Computed values

When Co$_{2}$TiGe (space group Fm$\bar{3}$m) ((110)-plane biaxial strain: -1%) is calculated with r2SCAN meta-GGA, the average DOS within approximately ±0.2 eV of the Fermi level is 0.206 states/eV per atom, the mean Fermi velocity ⟨v$_{F}$⟩ is 4.291 10⁵ m/s, the spin polarization near the Fermi level is 99.94 %, the max. atomic spin moment m$_{s}$ is 1.176 μ_B, the E(ε) − E(0) is 3.084 meV per atom and the ⟨σ$_{∥}$⟩ (tension positive) is -4.115 GPa.
We ran WC on TlYSTe (space group R3m) and found that its theoretical energy gap is 1.13 eV.
When Zn$_{3}$S$_{2}$Te (space group I$\bar{4}$m2) is calculated with DFT (PBEsol), the lowest optical phonon frequency at Γ (imaginary shown as negative) is 58.68 1/cm.
When Au$_{2}$Pd$_{3}$Ca (space group P6/mmm) is calculated with HSE06 hybrid DFT, the average DOS within approximately ±0.2 eV of the Fermi level is 0.312 states/eV per atom.
We ran BLYP on Lu2InSe (space group R-3m) and found that its theoretical energy gap is 0.00 eV.
We ran DFT (PBEsol) on Tl$_{4}$SiGe$_{3}$P$_{4}$ (space group Cm) and found that its volume is 25.4 Å3/atom.
We ran DFT (PBEsol) on Zr$_{2}$BiNaO$_{6}$ (space group Imm2) and found that its lowest optical phonon frequency at Γ (imaginary shown as negative) is -33.80 1/cm, its mean high-frequency relative permittivity is 5.556 and its direction-averaged n(0) is 2.357.
We ran r2SCAN meta-GGA on Bi$_{2}$CuF$_{8}$ (space group C2/m) (remark: doubtful) and found that its orientationally averaged effective hole mass (harmonic average) is 3.986 mₑ.
We ran HSE06 hybrid DFT on AgF (space group P63/mmc) (-2.4% biaxial strain in the (0001) plane) (remark: doubtful: it relaxed to a cell whose proportions differ from the given one's by over 8%) and found that its lowest optical phonon frequency at Γ (imaginary shown as negative) is 59.79 1/cm.
When V$_{2}$BaP$_{2}$ (space group I4/mmm) is calculated with DFT (PBEsol) (remark: without LO-TO splitting), the highest optical phonon frequency at Γ is 387 1/cm.
We ran r2SCAN meta-GGA on PtTe$_{5}$ (space group P2/m) ([010], [100] shear strain component = +2.25%) (remark: without LO-TO splitting) and found that its highest optical phonon frequency at Γ is 161 1/cm.
We ran DFT (PBEsol) on baddeleyite-type NbNO (space group P2$_{1}$/c) and found that its total (electronic + ionic) dielectric constant is 31.0.
We ran HSE06 hybrid DFT on MgTiN2 (space group Pmmn) and found that its theoretical minimum vertical band gap is 1.813 eV.
We ran r²SCAN0 on Al3VO4Cl4 (space group Fmm2) (on the lattice of Sc3VO4Cl4) and found that its theoretical energy gap is 4.60 eV.
We ran HSE06 hybrid DFT on Mo$_{2}$Ti$_{2}$N$_{3}$ (space group C2/m) and found that its theoretical energy gap is 0.00 eV.
We ran LDA+SOC on MoPt2Ag (space group P4/mmm) and found that its average DOS within approximately ±0.2 eV of the Fermi level is 0.539 states/eV per atom.
When CuNiO2 (space group C2/m) (+0.5% biaxial strain in the (001) plane) is calculated with PET-OMat-S (machine-learned potential), the lowest optical phonon frequency at Γ (imaginary shown as negative) is 146.1 1/cm.
We ran r2SCAN meta-GGA on Ta3Rh (space group Fm-3m) and found that its average DOS within approximately ±0.2 eV of the Fermi level is 0.458 states/eV per atom and its mean Fermi velocity ⟨v$_{F}$⟩ is 3.570 10⁵ m/s.
We ran DFT (PBEsol) on MgPtPdGa (space group Pmmm) and found that its volume is 14.8 Å3/atom.
When SnPb$_{2}$CaTe$_{4}$ (space group P4/mmm) is calculated with HSE06 hybrid DFT, the theoretical minimum vertical band gap is 1.217 eV, the orientationally averaged effective hole mass (harmonic average) is 0.148 mₑ, the shear modulus (VRH average) is 26.05 GPa, the Young's modulus E in the Hill approximation is 64.75 GPa, the second-order elastic constant C$_{11}$ is 76.63 GPa and the second-order elastic constant C$_{12}$ is 41.89 GPa.
We ran MACE-MPA-0 (machine-learned potential) on Ir$_{2}$HfB$_{2}$ (space group I4/mmm) and found that its volume is 12.2 Å3/atom.
We ran DFT (PBEsol) on CuPdBa$_{2}$ (space group R3m) and found that its volume is 34.9 Å3/atom.
When Ti$_{4}$CN$_{2}$O (space group P2/m) is calculated with r2SCAN meta-GGA, the EPC constant λ is 0.497 and the electron mean free path at 300 K is 5.088 nm.
When Zn$_{2}$Ge$_{2}$Bi$_{3}$As (space group C2) is calculated with DFT (PBEsol), the elastic-constant Debye temperature T$_{D}$ is 188.0 K.